{"compound": "hexagonal RbSb4O6I", "space_group": "P6/mmm, No. 191", "method": "HSE06 with spin-orbit coupling", "direct–fundamental bandgap difference ΔE_g in HSE06 with SOC [eV]": 0.32}